DFT results

rev-vdW-DF2 gives a (11-20)-oriented YScAu2Ge2 surface in P3m1 (8.7 Å thick layer) an electronic DOS in a window of about ±0.2 eV centered on the Fermi energy of 0.311 states/eV per atom.